Simulation summary

amorphous oxide with a metal composition of In:Ga:Zn = 5:1:6, O atom (neighbours In at 2.08 Å (which has 5 O), In at 2.17 Å (5 O), In at 2.18 Å (5 O), In at 2.32 Å (6 O)), non-defective cell, melt-quench realization 6
functional: DFT-r2SCAN
remark: not checked against measurements; a learned potential made the glass
ΔEB(O 1s, initial state) with respect to the pristine-film O average: 0.42 eV

Ag6 cluster adsorbed on clean RuO₂(110), most stable structure that is 3D or stands on the surface
functional: DFT-PBEsol
remark: the slab's magnetism may be an artefact
minimum Ag-Ag interatomic distance in the cluster: 2.67 Å
d_min(O_surf): 2.10 Å
cluster net charge from Bader analysis: 1.20 e
Hirshfeld net spin population N↑ − N↓ of the cluster: 0.0 μB
E_adh (vs. isolated cluster at its as-adsorbed geometry, positive if bound): 5.49 eV

S in place of one Ta atom 0.6 Å below the N-terminated ε-TaN(10-11) surface, S relaxes off the site
functional: r2SCAN+rVV10 on rescaled rev-vdW-DF2 geometries
remark: the same calculation in rev-vdW-DF2 missed its lab check on pure metals; metastable, as the impurity lies over 1 eV lower away from the site
incorporation energy of S in place of Ta (vs. gaseous H₂S less H₂ for S, crystalline Ta for the removed atom): 1.08 eV

zirconium boride (P6/mmm), structure type AlB₂, tensile axis ∥ [0001], other σij = 0
functional: DFT-PBEsol
remark: not checked against measurements
engineering strain corresponding to the ideal tensile strength: 32.5 %

zinc-blende SiGe (F-43m), Cd on Si's site, an ordered alloy, charge -1, spin 1/2, about Cs symmetry, nucleus: Ge with 4 Si at 2.40 to 2.41 Å, 3.79 Å from the atom with the most spin, mean of 2 alike
functional: PBEsol on HSE06 geometries
remark: sensitive to the k-mesh
N↑ − N↓ in the atom's Voronoi cell: 0.028 electrons

tantalum heminitride (P3̄1m), Sb impurity, chemical-potential range limited by precipitation of the pure elements or by vacancies forming spontaneously, without other compounds as competing phases
functional: optB86b-vdW on r2SCAN geometries
remark: not checked against measurements
activation energy for interstitial diffusion at equilibrium under Ta-rich conditions, referenced to the most stable site: 5.60 eV
activation energy for interstitial diffusion at equilibrium under N-rich conditions, referenced to the most stable site: 7.15 eV

SiH₂Cl₂ adsorbed on the silicon-terminated (112) face of tetragonal WSi₂ already covered with 14.5 fluorine atoms per square nanometer, surface cell area 1.24 nm²
functional: RPBE//rev-vdW-DF2
remark: the same calculation in rev-vdW-DF2 missed its lab check on clean surfaces; the surface itself rearranges; the layer rearranges into a lower form than its reference; the layer has a lower arrangement that the search missed; may include a further rebuilding of the surface
surface binding energy of the adsorbate, Eb (negative if bound): 0.25 eV
adsorption energy relative to that on the clean surface (positive = destabilized): 0.07 eV

thermal ALD process for CoSi₂ with Co(CH₂CHCH₂)(CO)₃ as the first precursor and SiH₃Cl as the second reactant on Co- and Si-co-terminated CoSi₂(110), doses: 10 Pa for 2 s then 100 Pa for 10 s, with 5 s purges
functional: a mean-field microkinetic model on optB88-vdW//rev-vdW-DF2 (worse than guessing on published processes)
remark: this model missed its lab check; the model has no sink for the precursor's carbon, so any that stays limits growth; saturation is unsure, as dense layers rebuild the surface; no growth of CoSi2, with solid SiC favoured; that may be false, as this functional puts deposition too far uphill; not yet steady
net Co deposition per ALD cycle at 100 °C: 0.00 atoms/nm²
net Si deposition per ALD cycle at 100 °C: 0.00 atoms/nm²

amorphous Ga-Zn oxide (Ga:Zn = 1:5), Zn atom (bonded to 4 O; 3.24 Å from the defect) at interstitial H (charge +1; as a hydroxyl; nearest metals Zn at 2.4 Å, Zn at 2.6 Å, Zn at 3.1 Å, Ga at 3.1 Å and Zn at 3.1 Å)
functional: HSE06 on r2SCAN geometries
remark: such values missed their lab check; a learned potential made the glass
C_Q (e²qQ/h) of ⁶⁷Zn: 9.2 MHz

the gas-phase ligand exchange Si(CH3)(OCH3)3 + Al(CH3)3 → Si(CH3)2(OCH3)2 + Al(CH3O)(CH3)2
functional: ωB97M-V//ωB97X-D3(BJ)
remark: not checked against measurements
enthalpy barrier at 298 K with respect to the free reactants on the singlet potential energy surface: 24.7 kJ mol⁻¹

HfO2 (Pca21), La on Hf's site next to Y on Hf's site, charge -1, spin 1/2, about C1 symmetry, nucleus: O with 1 Hf at 2.06 Å, 1 O at 2.12 Å, 1 Y at 2.23 Å and 1 La at 2.29 Å, with the most spin
functional: r2SCAN on HSE06 geometries
remark: this charge is never the stable one; the electron may be partly the host's own; in a test radical the isotropic part was over 25% off the all-electron value
isotropic ¹⁷O hyperfine constant A_iso: -81.0 MHz
¹⁷O dipolar hyperfine coupling T (A∥ = a_iso + 2T): -84.7 MHz

argon at the [11̄0] tilt Σ3 (111) symmetric coincidence-site-lattice grain boundary in BCC Mo, one impurity atom per 0.69 nm²
functional: DFT-r2SCAN
remark: only its sign was checked against measurements
Rice-Wang ΔW_sep per solute, no solute migration to a better surface site after cleavage (< 0 embrittling): -4.88 eV
segregation-induced change in ideal work of fracture per unit area, solute staying at its as-cleaved site: -1.14 J/m^2

Zn-site-doped ZnO (P63mc, [As]/([As]+[Zn]) = 2.78%, N_As = 1.2×10²¹ cm⁻³), neutral dopant superlattice, lattice fixed at the undoped r2SCAN value, Cs site, without SOC
functional: HSE06 on r2SCAN geometries
remark: not checked against measurements
calculated EC − EV of the undoped host: 2.514 eV

α-quartz silicon(IV) oxide (P3₂21), lithium–tin defect pair (Liᵢ–Sn_{Si}), charge 0, spin 1/2, about C1 symmetry, nucleus: O with 1 Si at 1.59 Å and 1 Sn at 1.97 Å, 1.97 Å from the atom with the most spin
functional: r2SCAN on HSE06 geometries
remark: in a test radical the isotropic part was over 25% off the all-electron value
isotropic ¹⁷O hyperfine constant A_iso: -118 MHz
¹⁷O dipolar hyperfine coupling T (A∥ = a_iso + 2T): -22.7 MHz

aluminum monophosphide (F4̄3m), under uniaxial tension along [110], all other stress components relaxed
functional: DFT-r2SCAN
min. Al-P distance at max. stress (neighbors defined at zero strain): 2.34 Å
maximum Al–P bond length at peak stress (bonds as defined in the unstrained crystal): 2.64 Å

4H-carborundum, titanium–oxygen defect pair (Ti_{Si}–O_{C}), 4H polytype, charge -1, spin 1/2, on the hexagonal site of C and the quasi-cubic site of Si, about Cs symmetry, nucleus: C with 3 Si at 1.84 to 1.85 Å and 1 Ti at 2.07 Å, 2.07 Å from the atom with the most spin, mean of 2 alike
functional: r2SCAN on HSE06 geometries
remark: in a test radical the isotropic part was over 25% off the all-electron value
A_iso(¹³C): -7.26 MHz
dipolar ¹³C hyperfine coupling constant T (A∥ = a_iso + 2T): -1.22 MHz

hydroxylated monoclinic ZrO₂(1̄11) surface (4.5 bridging OH/nm²), surface Zr atom (bonded to 7 O, and to F of the adsorbate; 1.7 Å below the adsorbate-free surface's top heavy atom) beside intact adsorbed BF3, adsorbate coverage of 0.75 per nm²
functional: r2SCAN+rVV10
remark: a bond of the surface opens
shortest Zr–O bond: 2.01 Å
largest bonded Zr–O distance: 2.34 Å
surface–adsorbate Zr–F bond length: 2.47 Å

WNi₄ (I4/m)
functional: PBEsol + Boltzmann transport
remark: the same calculation in r2SCAN missed its lab check
electron-phonon resistivity at 673 K along [100]: 72.8 micro-ohm cm
phonon-limited electrical resistivity along c at 673 K: 46.7 micro-ohm cm
orientationally averaged phonon-limited resistivity at 673 K: 61.3 micro-ohm cm

Ni_6 cluster on β-Si₃N₄(101̄0) with 4.5 NH₂ and 4.5 NH groups per nm², most stable cluster geometry obtained, surface reaction not included
functional: rev-vdW-DF2
remark: the same calculation in r2SCAN+rVV10 missed its lab check; may include a change of the surface itself; an atom lies within the surface; rests on an intact structure that is metastable against reacting with the surface
energy to remove one atom from the cluster as an isolated adatom: 1.09 eV

elemental silicon, pair made of vanadium at an interstitial site and substitutional gold, total magnetic moment 1 μB for q = +1 and 2 μB for q = 0
functional: HISS
remark: may be a broken-symmetry spin state; such values missed their lab check
classical (Franck-Condon) emission energy for radiative electron capture at charge +1: 0.88 eV
E_opt (vertical), electron photoionization to the conduction band from charge 0: 1.13 eV
classical (Franck-Condon) emission energy for radiative hole capture at charge 0: 0.29 eV
vertical optical ionization energy, hole to the valence band, initial charge state +1: 0.54 eV

amorphous In-Zn-O with In:Zn = 5:1, In atom (neighbours O at 2.15, 2.23, 2.33, 2.34, 2.51 and 2.56 Å; H at 1.73 Å; nearest metal Zn at 3.29 Å; 1.73 Å from the defect) at an O vacancy with one H 2.8 Å away (charge -1; as H on metal; the missing O was bonded to 3 In; the metals nearest to the vacant site are In at 1.5 Å, In at 1.9 Å, In at 2.3 Å, In at 2.8 Å and In at 3.4 Å)
functional: HSE06 ΔSCF on r2SCAN geometries
remark: not checked against measurements; a learned potential made the glass; metals trap two of the electrons, and in HSE06 such forms are almost never as stable as charge +1; without the cell's charged background, about 0.2 eV higher per unit of positive charge
In 3d XPS binding energy shift vs. the mean over In atoms in the defect-free film: -0.11 eV

Ag (Fm-3m), in shear on (001) along [110], other stresses relaxed
functional: DFT-r2SCAN
remark: past the first instability in r2SCAN
volume strain εV under 14% applied shear strain: 1.5 %
volume strain εV under 17.5% applied shear strain: 2.2 %
volume strain εV under 21% applied shear strain: 2.9 %
volume strain εV under 24.5% applied shear strain: 3.6 %

F_O in a-InGaZnO₄ (cooling rate 270 K/ps), O site with bond lengths of 1.87, 1.98 Å (O–Zn) and 2.08, 2.22 Å (O–In) before defect formation, εF at the CBM, μ = ½E(F₂) and ½E(O₂)
functional: HSE06 (relaxed in HSE06)
remark: a learned potential made the glass; not checked against measurements; one site in one model
E_form, charge state +1: -1.15 eV

cubic SrTiO3 (Pm-3m) with La on 12.5% of the Sr sites (2.1×10²¹ cm⁻³), periodic array of neutral dopants, at the undoped r2SCAN lattice, no spin-orbit coupling
functional: TASK on r2SCAN geometries
remark: the same calculation in HSE06 missed its lab check; forms that distort the whole host were lower
calculated energy gap change of the dopant-free host with an equal number of excess electrons in a homogeneous neutralizing background: 0.203 eV
optical mass of the pristine host at the same free-electron density with compensating jellium: 0.807 m0
unscreened plasma frequency of the undoped host with the same number of electrons in a jellium background: 1.89 eV

atomic O coadsorbed with 5.9 preadsorbed CH₃ per nm² on Ru(0001), surface cell area 1.02 nm²
functional: optB88-vdW//rev-vdW-DF2
remark: the same calculation in rev-vdW-DF2 missed its lab check on clean surfaces
E_form using H₂O gas and H₂ gas as references: -0.55 eV
adsorption energy relative to that on the clean surface (positive = destabilized): 0.13 eV

amorphous Ga-Zn-O with Ga:Zn = 1:1, Ga atom (neighbours O at 1.86, 1.91 and 1.96 Å; H at 2.02 Å; nearest metal Zn at 2.75 Å; 1.68 Å from the defect) with the most spin in its sphere at an O vacancy holding one H (charge 0; as H on metal; the missing O was bonded to 2 Ga and 2 Zn; nearest metals Ga at 1.7 Å, Ga at 1.9 Å, Zn at 2.2 Å, Zn at 2.4 Å and Zn at 3.5 Å)
functional: LAK on r2SCAN geometries
remark: not checked against measurements; a learned potential made the glass; the isotropic part lacks core polarization; this form is never the stable one in HSE06
isotropic average Tr(A)/3 of the ⁶⁹Ga hyperfine tensor: 2198 MHz
⁶⁹Ga hyperfine tensor eigenvalue closest to zero: 2129 MHz
intermediate-magnitude principal value of the ⁶⁹Ga hyperfine tensor: 2133 MHz
principal ⁶⁹Ga HFCC (largest in magnitude): 2333 MHz

rhombohedral Bi2Se3 (R-3m), Zr on Bi's site
functional: HSE06 + a hydrogenic model with r2SCAN's band mass
remark: spin-orbit coupling matters here, and is left out; less sure for a partly filled d or f shell; this method missed its lab check
(+1/0) CTL above the VBM: 0.84 eV
(+1/0) CTL below the CBM: 0.00 eV

Pca2₁ ZrO₂ with Sc on 12.5% and W on 6.25% of the cation sites, 0 GPa, Zr₂₆Sc₄W₂O₆₄ quasirandom supercell, single configuration, single domain, 1-axis on the long axis, 3-axis on the polarization vector as defined from cubic fluorite
functional: DFT-HSE06
remark: not checked against measurements
stiffness tensor element c44: 82 GPa
stiffness tensor element c55: 63 GPa
stiffness tensor element c66: 104 GPa

Cl-decorated dangling bond on an As atom bonded to two Ga and one In near the interface between Al₂O₃ and the In₀.₅Ga₀.₅As(110) substrate, 1.0 Å deep in In₀.₅Ga₀.₅As from interface 2, the bottom (110) face of In₀.₅Ga₀.₅As in contact with Al₂O₃
functional: DFT-r2SCAN
remark: one site in one model; the site was built around H, so may be tight; a lower structure may be missing; the passivant doesn't stay bonded at the defect; the defect moves or rebonds away from this site; not checked against measurements
chlorine binding energy (positive when bound, relative to the free atom) for a charge-conserving reaction at q = -1: 0.49 eV

zinc telluride, cobalt at the zinc position (Co_{Zn}), total magnetic moment 3 μB for q = 0 and 2 μB for q = -1
functional: DFT-HSE06
remark: such energies were too low in their lab check
classical (Franck-Condon) emission energy for radiative electron capture at charge 0: 0.49 eV
E_opt (vertical), electron photoionization to the conduction band from charge -1: 0.81 eV
classical (Franck-Condon) emission energy for radiative hole capture at charge -1: 1.43 eV
vertical optical ionization energy, hole to the valence band, initial charge state 0: 1.75 eV

reaction SiF* → F* + Si* on Si-terminated NbSi2(10-12) precovered with 13.7 Si per nm², surface cell area 1.53 nm²
functional: rev-vdW-DF2
remark: this method missed its lab check on clean surfaces' barriers; the layer has a lower arrangement that the search missed; the surface itself rearranges
transition-state energy relative to that on the clean surface, both referenced to the gas phase: -0.26 eV

MoO(OH)Cl₂* + H* → MoOCl₂* + H₂O* over the Mo/Si-terminated (110) face of tetragonal MoSi₂
functional: harmonic transition-state theory on optB88-vdW//rev-vdW-DF2
remark: the same calculation in rev-vdW-DF2 missed its lab check on barriers; the saddle is only one stage's, and another may be higher; DFT didn't follow the whole path
log10 k_fwd (s⁻¹ per site, unit coverages) at 200 °C: -2.8
log10 k_fwd (s⁻¹ per site, unit coverages) at 300 °C: -0.1
log10 k_fwd (s⁻¹ per site, unit coverages) at 400 °C: 1.8
common logarithm of the rate constant of the back reaction in s⁻¹ per site, at 300 °C and unit coverages: 4.6